First-principles data

- (101) face of α-cristobalite (SiO2) bearing 4.9 single silanols (≡Si–OH) per square nanometre, reaction O-ZrCl3* + H → O-ZrCl2* + HCl (ligand's removal by a hydrogen atom; following O-H* + ZrCl4 → O-ZrCl3* + HCl; the grafted Zr is bonded to one O and one OH of the surface), simulation cell of area 1.63 nm²: transition-state theory on HSE06-D3(BJ)//r²SCAN+rVV10 (remark: not checked against measurements; the products lie above the transition state) decadic logarithm of the rate of passage over the barrier (s⁻¹ per empty site) starting from gas at 1 Torr and 100 °C 1.4, decadic logarithm of the rate of passage over the barrier (s⁻¹ per empty site) starting from gas at 1 Torr and 200 °C 2.3, decadic logarithm of the rate of passage over the barrier (s⁻¹ per empty site) starting from gas at 1 Torr and 300 °C 2.9, decadic logarithm of the rate of passage over the barrier (s⁻¹ per empty site) starting from gas at 1 Torr and 400 °C 3.3